H-covered Si(001)-2×1, band of the Si-H stretch of SiH2 bonded to two Si (4 modes per cell) at the reacting site before the step H* + H* → H2(g) (with both atoms from the first of two neighbouring top atoms that aren't dimerised (SiH-H and SiH-H); each site atom also has an outer H), 2.4 nm² cell by PBEsol (remark: not checked against measurements; rough, from few k-points) → I$_{IR}$ per cell (in-plane, x + y) 390 km/mol
α-cristobalite SiO2(101) with 4.9 single silanols per nm², band of the twist of CH2 bonded to two C (mixed with the wag of CH2 bonded to C and Si; one mode per cell) at the reacting site after the step O-H* + Si(nPr)(OMe)3 → O-Si(nPr)(OMe)2* + MeOH, 1.6 nm² cell by rev-vdW-DF2 (remark: not checked against measurements; the product may have lower forms) → infrared intensity per cell for polarization perpendicular to the surface 0.9 km/mol
clean β-Si$_{3}$N$_{4}$(0001) slab, band of the C-C stretch of CH3 bonded to C (mixed with the rock of CH3 bonded to C; the lower in wavenumber of 2 such; one mode per cell) at the reacting site after the step Hf(NEtMe)4 → Hf(NEtMe)3* + NEtMe*, in-plane cell area of 1.5 nm² by PBEsol (remark: not checked against measurements; the product may have lower forms) → infrared intensity per cell for polarization perpendicular to the surface 7.7 km/mol